DFT results

InCdAg2 (Pmm2) by DFT (PBE) => lowest optical phonon frequency at Γ (imaginary shown as negative) 56.58 1/cm